Formula	Space group	Case	Method	Result	observed
hcp Rb	P63/mmc	-	PET-OMat-S (machine-learned potential)	elastic Debye temperature θ_D 76.35 K	Rb (Im-3m): Debye temperature = 55 K (298 K, from elastic constants)
Cr-Ir-Zn compound CrIr2Zn	P4/mmm	-	vdW-DF-cx	V/N 13.3 Å3/atom	-
Li2HgSiS2Se2	Aem2	-	r2SCAN	V/N 22.6 Å3/atom	-
C10H12N2	P21/c	at 1.5 GPa	HSE06+D3(BJ)	computed band gap 4.88 eV	-